{"compound": "WSi2 (tungsten silicide)", "space_group": "I4/mmm", "system": "N(i), energetically preferred site, N with 2 Si and 2 W neighbors", "method": "DFT-r2SCAN", "q_Bader(N) [e]": -2.13, "N Bader volume [Å3]": 9.9}
{"compound": "adsorbate-free Pd(111)", "system": "N atom (bonded to 2 C and Si, and to Pd of the surface) of intact adsorbed SiMe3(NMe2), coverage 0.95 × 10¹⁴ cm⁻²", "method": "r²SCAN on r²SCAN+rVV10 geometries", "Bader effective charge of nitrogen in the ground state [e]": -1.38, "Bader charge of N with the core hole (hole charge included) [e]": -1.28, "change in adsorbate Bader electron population from the ground state to the core-hole state (overestimates electron transfer)": 0.45}